{"formula": "ordered PtGe0.5Si0.5", "sg": "Pmn2_1, no. 31", "xc": "PBE", "D(E) averaged from about 0.2 eV below to about 0.2 eV above E_F [states/eV per atom]": 0.228}
{"formula": "(010) IrPtGeSi surface", "sg": "Pmc2_1, no. 26", "case": "12.2 Å film", "xc": "LDA", "D(E) averaged from about 0.2 eV below to about 0.2 eV above E_F [states/eV per atom]": 0.214}
{"formula": "(11-20) ScCrC2 surface", "sg": "P6_3/mmc, no. 194", "case": "8.1 Å film", "xc": "PBE", "remark": "doubtful", "work function [eV]": 3.64}
{"formula": "NiS", "case": "(001) film, about 14 Å thick", "xc": "PBEsol", "a [Å]": 3.291, "average distance from each atom to its closest neighbor [Å]": 2.201, "vertical distance between the top and bottom atoms [Å]": 12.76}
{"formula": "ordered Ba2Zr0.5Ti0.5SnO6", "sg": "I4/mmm, no. 139", "xc": "SevenNet-l3i5 (machine-learned potential)", "volume per atom [Å3/atom]": 14.4}
{"formula": "ordered Zr0.2Ti0.8N", "sg": "C2/m, no. 12", "xc": "LDA", "D(E) averaged from about 0.4 eV below to about 0.4 eV above E_F [states/eV per atom]": 0.412}
{"formula": "Bi2Sb2SeTe5", "case": "neutral Te-on-Sb antisite (next to 6 Te) in a sheet, 20-atom cell", "xc": "PBEsol", "remark": "doubtful", "total spin moment per cell [μB]": 0.333, "maximum site-projected spin moment [μB]": 0.067}
{"formula": "ordered In0.5Ga0.25Al0.25P", "sg": "Pmm2, no. 25", "case": "neutral Al vacancy defect, 32-atom cell, from the pure elements", "xc": "PBE", "formation enthalpy [eV]": 4.87}
{"formula": "4H-Ge", "sg": "P6_3/mmc, no. 194", "case": "As substitutional (site 1 of 2), 1 in 32", "xc": "GFN1-xTB (tight binding)", "theoretical gap between the highest occupied and lowest unoccupied levels [eV]": 0.000}
{"formula": "Ga2AlN3", "sg": "Cm, no. 8", "case": "neutral Al self-interstitial, 36-atom cell", "xc": "PW91", "total spin moment per cell [μB]": 0.999, "maximum site-projected spin moment [μB]": 0.320}
{"formula": "TiCrSb2", "sg": "P-3m1, no. 164", "xc": "PET-OMat-S (machine-learned potential)", "polycrystalline shear modulus in the Voigt-Reuss-Hill approximation [GPa]": 41.11, "E_Hill [GPa]": 104.7, "elastic stiffness constant C11 [GPa]": 122.8, "elastic stiffness constant C12 [GPa]": 59.70, "elastic stiffness constant C13 [GPa]": 63.70, "elastic stiffness constant C33 [GPa]": 85.59}
{"formula": "C", "sg": "Fd-3m", "case": "(111) surface, 22.6 Å film, hydrogen-capped", "xc": "PBE+D3(BJ)", "ionization energy [eV]": 3.42}